Simulation summary

Formula & Space group & System & Method & Remark & Cell spin magnetic moment [μB] & Highest spin moment of any atom [μB] \\
\hline
NiN$_2$O$_6$ & Pa$\bar{3}$ & neutral Ni vacancy defect (Vac$_{Ni}$), 36 atoms per supercell & PBE & - & 3.999 & 1.179 \\
GeS & - & P-for-S substitution (P$_{S}$) in a sheet, on 1 of 16 sublattice sites & LDA & doubtful & 0.489 & 0.106 \\